Computed values

hexagonal MoP (molybdenum phosphide) (P-6m2, #187), unsupported Ø 0.96 nm nanowire with [0001] axial orientation, made, Mo8P8 per period, 16 atoms in total; RPBE on rescaled r2SCAN geometries (remark: functionals differ widely on its moments); Fermi-level DOS per atom: 0.776 states/(eV atom)
an O vacancy holding two H in amorphous InGaZnO4 of low density (5.53 g/cm³); DD-PBE0 (remark: a learned potential made the glass; not checked against measurements); standard deviation over sites of the reaction energy per H for filling the vacancy from H2 gas, charge state 0 empty and 0 filled, Fermi level at the CBM: 0.34 eV; standard deviation over sites of the reaction energy per H for filling the vacancy from H2 gas, charge state +2 empty and 0 filled, Fermi level at the CBM: 0.39 eV
reaction Cu(cod)* → Cu(cyclo[CH2CH2CHCHCH2CHCHCH])* + H* on Cu(111), cod: 1,5-cyclooctadiene; harmonic transition-state theory on rev-vdW-DF2 (remark: this method missed its lab check on barriers; the barrier may be too low, as DFT didn't follow the whole path); log10 k_fwd (s⁻¹) at 200 °C: 0.2; log10 k_fwd (s⁻¹) at 300 °C: 2.5; log10 k_fwd (s⁻¹) at 400 °C: 4.0; log10(k_rev/s⁻¹) at 300 °C, per site at unit coverages: 8.7
vacuum-separated ZrO2 (112) slab containing 8 cation planes and constructed from the tetragonal structure (space group P42/nmc), 1 adsorbed HCl per face per 37 Å² surface unit cell, indices based on a 3.6 × 3.6 × 5.2 Å unit cell; r2SCAN+rVV10 (remark: not checked against measurements; it may have no barrier to the lower form; sensitive to the arrangement of H; only metastable); expansion (+) or contraction (−) of the 1–2 cation layer spacing relative to bulk (numbering starts at the face with the higher vacuum level): -7.6 %; expansion (+) or contraction (−) of the 2–3 cation layer spacing relative to bulk (numbering starts at the face with the higher vacuum level): 3.8 %; expansion (+) or contraction (−) of the 3–4 cation layer spacing relative to bulk (numbering starts at the face with the higher vacuum level): -0.1 %; expansion (+) or contraction (−) of the 4–5 cation layer spacing relative to bulk (numbering starts at the face with the higher vacuum level): -0.3 %; expansion (+) or contraction (−) of the 5–6 cation layer spacing relative to bulk (numbering starts at the face with the higher vacuum level): -0.1 %; expansion (+) or contraction (−) of the 6–7 cation layer spacing relative to bulk (numbering starts at the face with the higher vacuum level): 3.8 %
the gas-phase dissociative electron attachment e⁻ + AlF(NH2) → Al(NH2) + F⁻; r2SCAN-D4//ωB97X-D3(BJ) (remark: not checked against measurements); thermochemical threshold E_th(0 K): 1.89 eV
gas-phase reaction SiH2Br2 + HF → SiH2FBr + HBr; PBE0-D3(BJ); molar enthalpy of reaction, Δ_rH_m, at 298 K: -36.0 kJ mol⁻¹; entropy of reaction at 298 K and 1 bar: 7 J/(mol K)
reaction Ni(iPr-amd)2* → Ni(CH3CH(CH3)NC(CH2)NCH(CH3)CH3)(iPr-amd)* + H* on Ni/Si-terminated NiSi(111) precovered with 2.6 Si per nm², 1.54 nm² cell, iPr-amd: N,N'-diisopropylacetamidinate; harmonic transition-state theory on optB88-vdW//rev-vdW-DF2 (remark: the same calculation in rev-vdW-DF2 missed its lab check on clean surfaces' barriers; the surface itself rearranges; the layer rearranges into a higher form than its reference, and a lower one may exist; may be too fast, as any rise to the separated fragments isn't counted); log10 k_fwd (s⁻¹) at 200 °C: -11.9; log10 k_fwd (s⁻¹) at 300 °C: -7.6; log10 k_fwd (s⁻¹) at 400 °C: -4.6
otherwise H-covered GaN(0001), reaction Al(CH3)3(g) + NH2* → NH(Al(CH3)2)* + CH4(g) (exchange with a surface group; the two bonds swap partners) at a surface Ga atom, H on three top atoms in four, a neighbouring Ga bears H, 1.05 nm² cell; HSE06-D3(BJ)//r2SCAN+rVV10 (remark: not checked against measurements; other bonds change too; the surface rearranged as it relaxed); reaction energy from separated reactants to separated products: -1.98 eV; energy of reaction from isolated reactants to adsorbed products, before any product desorbs: -2.12 eV; ΔE_des of the gaseous product: 0.14 eV
benzotriazole adsorbed on Si(100)-(2×1), with one Cl on each dimer atom, molecular adsorbate, areal density 0.85 nm⁻²; HSE06-D3//r2SCAN+rVV10 (remark: not checked against measurements); adsorbate binding energy E_b (more negative = stronger binding): -0.45 eV
a free-standing (011) film of 5 cation layers cut from polar orthorhombic (Pmn21) HfO2, indexed on a 3.4 × 5.1 × 3.8 Å cell, in-plane lattice relaxed, with areas as cut, bare, faces named by its polarization as cut; r2SCAN on r2SCAN+rVV10 geometries (remark: not checked against measurements); polymorph energy of the bulk from which the slab was cut, measured from the monoclinic (P21/c) bulk: 125.0 meV per cation
β-phase Si3N4(0001) covered by 6.0 OH and 6.0 NH per nm², reaction O-H* + SiMe3(NMe2) → O-SiMe3* + HNMe2 (SiMe3(NMe2) = (dimethylamino)trimethylsilane), 1.50 nm² supercell; optB88-vdW//r2SCAN+rVV10 (remark: r2SCAN+rVV10 missed its lab check on barriers; a higher saddle may lie on the way; the saddle covers only part of the step; the slab has a lower form); E_a from the adsorbed state: 0.63 eV; TS energy relative to separated reactants: -0.47 eV
2H-molybdenum disulfide, Sr-on-Mo substitution; DD-RSH-CAM (remark: not converged with the cell's size; a lower state may be missing); trap level E_t − E_v (0/1-): 0.10 eV; trap depth E_c − E_t (0/1-): 1.37 eV